Simulation summary

HSE06 (partly with r2SCAN force constants) + T-matrix and Boltzmann transport gives Cd incorporated on the Si sublattice in 4H-SiC (P6₃mc) (4H polytype, hexagonal (h) Si site, charge -2, no free-carrier scattering, 1e20 defects/cm³) (remark: the same calculation in r2SCAN missed its lab check on dopants that give free carriers; the defect's scattering is probably a little low; from a small supercell, whose images affect the defect strongly) a mean phonon-defect scattering rate τ⁻¹ at 2 THz from the force-constant perturbation VK alone of 0.074 ns⁻¹, a mean phonon-defect scattering rate τ⁻¹ at 3 THz from the force-constant perturbation VK alone of 0.40 ns⁻¹, a mean phonon-defect scattering rate τ⁻¹ at 4 THz from the force-constant perturbation VK alone of 1.6 ns⁻¹, a mean phonon-defect scattering rate τ⁻¹ at 6 THz from the force-constant perturbation VK alone of 26 ns⁻¹, a mean phonon-defect scattering rate τ⁻¹ at 8 THz from the force-constant perturbation VK alone of 140 ns⁻¹ and a mean phonon-defect scattering rate τ⁻¹ at 12 THz from the force-constant perturbation VK alone of 75 ns⁻¹.